Computed values

B4CoFe3 (100) [Pm, No. 6], FeB-terminated, with FeB and FeB beneath and, on the other side, CoB-terminated, with FeB beneath | r2SCAN | average surface formation energy 2.59 J/m^2 | isotropic part of the mean tensile surface stress 2.4 N/m
double perovskite Ca2CoO6Te | r2SCAN+U | net magnetic moment μ 0.00 Bohr magnetons per atom
As4Be2GeSn [I-4, No. 82], O at the As position (O_{As}), in the growth that favours it most | r2SCAN with HSE06 band edges | formation energy at the VBM for charge state +1 3.52 eV | formation energy at the VBM for charge state 0 3.61 eV | formation energy at the VBM for charge state -1 3.94 eV | formation energy at the VBM for charge state -2 4.99 eV | formation energy at the VBM for charge state -3 6.32 eV
6H-SZn [P63mc, No. 186], S antisite on the Zn site (S_{Zn}), site 2a at 0 0 0 | r2SCAN with HSE06 band edges | unpaired-spin count for q = +2 0.00 | unpaired-spin count for q = +1 1 | unpaired-spin count for q = 0 0.00 | unpaired-spin count for q = -1 1 | unpaired-spin count for q = -2 0.00
Cu2Mg [Fd-3m, No. 227], one copper and one magnesium atom with their lattice sites swapped, charge: 0 | r2SCAN | site-exchange energy for two neighboring atoms 1.23 eV
PrHo3S6 [P21/m], Mn on Ho's site, site 2e at 0.16 0.25 0.59 | r2SCAN with HSE06 band edges (remark: 4f levels left out) | (0/1+) defect level above the top of the valence band 0.47 eV | (0/1+) defect level below the bottom of the conduction band 1.31 eV | (1-/0) defect level above the top of the valence band 0.63 eV | (1-/0) defect level below the bottom of the conduction band 1.16 eV
Fe10O11 (010) [P-1, No. 2], terminated by a half layer of O, with Fe and O beneath | r2SCAN+U | calculated surface band gap 0.95 eV
C18H20Cu2I2N2O4S2 [P-1], (01-2) surface, ending in H over H, O, C, H, H, HI, CH, H, C2OH and CNS | r2SCAN+rVV10 | specific surface energy 0.13 J/m^2
NiTe2 [Pa-3], (100) surface, ending in Te over Ni | r2SCAN | mean in-plane tensile surface stress 1.5 N/m
MgO3Se [Pnma, No. 62], S at the O position (S_{O}), site 8d at 0.18 0.08 0.36 | DD-RSH-CAM | (2+/4+) defect level above the top of the valence band 1.28 eV | (2+/4+) defect level below the bottom of the conduction band 5.82 eV | (0/2+) defect level above the top of the valence band 1.90 eV | (0/2+) defect level below the bottom of the conduction band 5.20 eV
sodalite-type Al6Ca4O12Te, neutral Al-site vacancy (V_{Al}), Al-rich | r2SCAN | ΔE_f 12.91 eV
InP, interstitial Ag atom (Ag_{i}) | HSE06 | (0/1+) defect level below the bottom of the conduction band 0.00 eV
(V0.75Cr0.25)2WO6 [P42/mnm, No. 136], random-alloy phase | r2SCAN+U | average nearest-neighbor distance d(V–O) 2.01 Å | average nearest-neighbor distance d(Cr–O) 1.99 Å
Ag2ZnSnS4 [I-42m], Sb on Sn's site, in the growth that favours it most | r2SCAN with HSE06 band edges | formation energy (E_F = E_g/2) 0.77 eV
AgMnPO4 [P-1], (011) surface, ending in 4 O over Mn, from the bulk band edges | r2SCAN+U | valence band maximum below the vacuum level 6.32 eV
ceria (CeO2), interstitial Cr atom (Cr_{i}) | HSE06 | (4+/5+) defect level above the top of the valence band 0.45 eV | (4+/5+) defect level below the bottom of the conduction band 3.07 eV | (3+/4+) defect level above the top of the valence band 1.49 eV | (3+/4+) defect level below the bottom of the conduction band 2.02 eV | (2+/3+) defect level above the top of the valence band 2.96 eV | (2+/3+) defect level below the bottom of the conduction band 0.55 eV